Within PBEsol ΔSCF on HSE06 geometries, a Si atom (bonded to 3 O at 1.60 to 1.64 Å and 1 Si at 2.42 Å; 1.2 Å from the defect's centre; 1.8 Å into the amorphous SiO2 from the interface) at an O vacancy (charge 0; 0.6 Å into the amorphous SiO2 from the interface) in a stack of SiO2 on Si0.75Ge0.25(110) strained to Si (remark: atoms' shifts narrowly missed their lab check; one small model of the interface; the frozen core made Si's shifts 12% too large in test molecules) is found to have a XPS binding-energy shift of Si 2p from the same atom's defect-free value of -0.69 eV, a Si 2p core-level shift in the initial-state approximation, with respect to the same atom in the absence of the defect of 0.09 eV and a final-state relaxation contribution to the Si 2p BE shift vs. the same atom with no defect of -0.78 eV. gaseous Hf(CH2SiMe3)Cl3 (name: trichloro(trimethylsilylmethyl)hafnium) was studied in G0W0@ωB97X-D3(BJ)//ωB97X-D3(BJ) (remark: not checked against measurements), where its IE of occupied level 1, numbered from the top with degenerate levels merged equals 10.0 eV, its IE of occupied level 2, numbered from the top with degenerate levels merged equals 11.0 eV, its IE of occupied level 3, numbered from the top with degenerate levels merged equals 11.8 eV, its IE of occupied level 4, numbered from the top with degenerate levels merged equals 11.8 eV, its IE of occupied level 5, numbered from the top with degenerate levels merged equals 12.1 eV and its IE of occupied level 6, numbered from the top with degenerate levels merged equals 12.6 eV. Within r2SCAN, Ga on Hf's site next to La on Hf's site in HfZrO4 (Pc) (polar orthorhombic phase, Hf and Zr in alternate (001) planes, charge -2) is found to have a net atomic charge from Bader analysis for one O atom 3.4 Å from the center of the defect of -1.32 e, a net atomic charge from Bader analysis for one O atom 3.5 Å from the center of the defect of -1.30 e, a net atomic charge from Bader analysis for one O atom 3.6 Å from the center of the defect of -1.32 e, a net atomic charge from Bader analysis for one O atom 3.8 Å from the center of the defect of -1.33 e, a net atomic charge from Bader analysis for one Hf atom 4.0 Å from the center of the defect of 2.65 e and a net atomic charge from Bader analysis for one O atom 4.0 Å from the center of the defect of -1.32 e. Within rev-vdW-DF2//r2SCAN+rVV10, CH₄ adsorbed on a clean 4H-SiC (112̄0) slab (non-dissociative adsorption, θ = 0.93 nm⁻²) (remark: the same calculation in r2SCAN+rVV10 missed its lab check) is found to have a ΔE_ads (negative means binding) of -0.18 eV. The reaction NH3(g) → NH2* + H* (dissociative adsorption; NH2 goes to the Ge atom and H to the Sn atom) at the two atoms of one dimer (bare Ge and bare Sn) on clean Ge(001)-2x1 (2.56 nm² supercell) was studied in r2SCAN+rVV10 (remark: not checked against measurements), where its adsorption energy of the reactant before it reacts (negative values mean binding) equals -1.26 eV and its energy of reaction, from isolated reactants to product equals -0.62 eV. Within HSE06 on r2SCAN+rVV10 geometries, a free-standing rock-salt (Fm-3m) GaN(110) slab with 9 cation layers (clean surface) (remark: not checked against measurements; unsure, as the film's gap is nearly or fully closed in r2SCAN+rVV10; it may have no barrier to the lower form; only metastable) is found to have a γ_surf (mean of both faces) of 2.08 J/m2 and an energy relative to bulk wurtzite (P63mc) of 1329.8 meV per cation. A Si atom (bonded to 3 H and N; Si-N 1.75 Å; one of 2 alike) of intact adsorbed trisilylamine on surface-fluorinated (1̄11)-oriented monoclinic HfO₂ (fluorine areal density 18.3 nm⁻²) (surface concentration Γ = 0.76 nm⁻²) was studied in PBEsol ΔSCF on r2SCAN+rVV10 geometries (remark: its lab check passed, but had no case like this; the surface is metastable, as it has a lower form; a bond of the surface opens), where its Si 2p3/2 core-level binding energy (CLBE, from the surface's pre-adsorption vacuum level, aligned to one measured peak) equals 106.66 eV. polar orthorhombic (Pca21) HfO2 with Sr on 6.25% of the cation sites and compensating vacancies on 3.12% of the O sites ((111) film at +2% biaxial strain, one quasi-random Hf30Sr2O62 cell, uniform polarization reversal with the polar and spacer layers swapping roles) was studied in LDA (remark: the same calculation in r2SCAN+rVV10 missed its lab check; the polar phase is strongly distorted; real films switch at far lower fields), where its forward intrinsic coercive field (maximum-slope estimate from the switching path) equals 6.8 MV/cm and its intrinsic Ec from the steepest slope of the path (backward) equals 5.4 MV/cm. Within r2SCAN+rVV10, a Si atom (in Cl5Si2; bonded to 2 Cl and Si, and to 2 Cu of the surface) of reacted Si2Cl6 (split into Cl5Si2 (on Cu) and Cl (on Cu)) on bare Cu(100) slab (surface concentration Γ = 0.99 nm⁻²) (remark: other products may be lower) is found to have a smallest bonded Si–Cl distance of 2.09 Å, a longest Si–Cl bond length of 2.17 Å, a d_Si-Si of 2.38 Å, a shortest Si–Cu bond length to the surface of 2.32 Å, a longest Si–Cu(surf) bond length of 2.40 Å and a vertical offset Δz from the highest non-H atom of the pre-adsorption surface of 2.0 Å. Within HSE06, Al on Ga's site next to Be on Ga's site in beta-Ga2O3 (C2/m) (charge +1, spin 1, on the Ga site with 4 O at a mean 1.84 Å and the Ga site with 6 O at a mean 2.00 Å, about C1 symmetry, nucleus: Ga with 6 O at 1.92 to 2.16 Å, 2.16 Å from the atom with the most spin) (remark: the isotropic part lacks core polarization) is found to have an A_iso(⁶⁹Ga) of -18.7 MHz and a dipolar hyperfine coupling T(⁶⁹Ga) (A∥ = A_iso + 2T) of -0.40 MHz. Within DD-PBE0 on HSE06 geometries, the Cu_Y defect in cubic Y₂O₃ (charge +2, spin 1, on the Y site with 6 O at a mean 2.28 Å, about C1 symmetry, nucleus: O with 3 Y at 2.30 to 2.36 Å, with the most spin, mean of 2 alike) (remark: a lower, rearranged state exists) is found to have a ¹⁷O Fermi contact term of -22.3 MHz, a uniaxial hyperfine constant b of the oxygen-17 nucleus (A∥ = a + 2b) of -63.7 MHz, a ¹⁷O CQ of -16.1 MHz and a Voronoi spin population of the atom of 0.884 electrons. the protonolysis reaction SiH₂ClOCH₃(g) + CH₃OH(g) → SiH₂(OCH₃)₂(g) + HCl(g) was studied in PW6B95-D3(BJ)//ωB97X-D3(BJ), where its heat of reaction ΔH at 298 K equals -5.9 kJ mol⁻¹. gaseous Ir(C5Me5) (name: (pentamethylcyclopentadienyl)iridium) was studied in binary-encounter-Bethe (BEB) theory on G0W0 levels//ωB97X-D3(BJ) (remark: not checked against measurements; a ground state's spin is unsure), where its peak electron-impact TICS equals 36.8 Å² and its energy of the electron-impact ionisation cross-section maximum equals 68 eV. Within RPBE//r2SCAN+rVV10, the reaction N-AlEt2* + NH2 → N-AlEt(CH2CH2)* + NH3 (hydrogen abstraction by a radical; following N-H* + AlEt3 → N-AlEt2* + C2H6; the grafted Al is bonded to one N and one NH2 of the surface) on AlN (101̄0) facet with one Al–NH₂ bond per top Al and one N–H bond per top N (cell area 0.93 nm²) (remark: not checked against measurements) is found to have a reaction energy after byproduct desorption, relative to the separated reactants of -0.68 eV, an energy change on going from infinitely separated reactants to surface-bound products, before any desorb of -0.70 eV and a ΔE for desorption of the volatile product of 0.02 eV. An H on metal at an O vacancy holding one H (charge +1) in Ga-Zn-O in the amorphous phase (Ga:Zn at. ratio 2:1) was studied in HSE06 on r2SCAN geometries (remark: such values missed their lab check, which had only other elements; a learned potential made the glass; some sites include a lasting rearrangement of the glass), where its avg. absolute ²H QCC (C_Q, 25 sites) equals 0.074 MHz, its minimum magnitude of the ²H quadrupolar coupling constant C_Q over 25 sites equals 0.057 MHz, its magnitude of the ²H NQCC C_Q, highest of 25 sites equals 0.098 MHz, its ²H NQCC (C_Q) magnitude scatter (1σ, N = 25 sites) equals 0.009 MHz, its size of the quadrupole coupling C_Q of ²H, mean over the 6 sites where it's bonded to 1 Ga equals 0.071 MHz and its size of the quadrupole coupling C_Q of ²H, mean over the 8 sites where it's bonded to 2 Ga equals 0.073 MHz. gaseous MnCp(CO)2(CNMe) (name: dicarbonyl(cyclopentadienyl)(methyl isocyanide)manganese) was studied in B2GP-PLYP-D3(BJ)//ωB97X-D3(BJ) (remark: not checked against measurements; the double hybrid and the other functionals disagree), where its first vertical ionization energy equals 7.69 eV and its adiabatic ionization energy (AIE) equals 7.72 eV.